Calculated properties

## silylated α-cristobalite SiO2(101) (OSiMe3 coverage 2.4 nm⁻², OH coverage 2.4 nm⁻²), band of the bend of OH bonded to Si (mixed with the rock of CH3 bonded to Si; Si-O stretch of OH bonded to Si; 2 modes per cell), 1.6 nm² cell
rev-vdW-DF2 results
remark: such values missed their lab check in r2SCAN+rVV10; one of several forms of this termination; less sure, as it couples to atoms that were held
intensity-weighted centroid of the harmonic frequencies: 829 cm^-1

## diamond cubic Si [Fd-3m], Sn on Si's site next to interstitial N, charge +1, Cs symmetry, local vibrational mode: the 2nd highest of 3
HSE06 at r2SCAN's lattice results
remark: the structure may be metastable in r2SCAN
harmonic frequency calculated in the 64-atom host supercell with one k-point: 823 cm^-1

## hydroxylated (-111) surface of monoclinic HfO2 with 2.3 terminal OH/nm² and 2.3 bridging OH/nm², band of the O-H stretch of OH bonded to Hf (one mode per cell) at the reacting site before the step O-H* + WF6 → O-WF5* + HF, 1.3 nm² cell
PBEsol results
remark: such values missed their lab check in r2SCAN+rVV10
harmonic wavenumber: 3704 cm^-1

## β-Si3N4(0001) with 6.0 NH2 and 6.0 NH per nm², band of the rock of NH2 bonded to Si (5 modes per cell) at the reacting site before the step N-H* + Hf(NMe2)4 → N-Hf(NMe2)3* + HNMe2, 1.5 nm² cell
r2SCAN+rVV10 results
remark: such values missed their lab check in r2SCAN+rVV10
intensity-weighted centroid of the harmonic frequencies: 868 cm^-1
harmonic wavenumber after deuteration (H → D): 676 cm^-1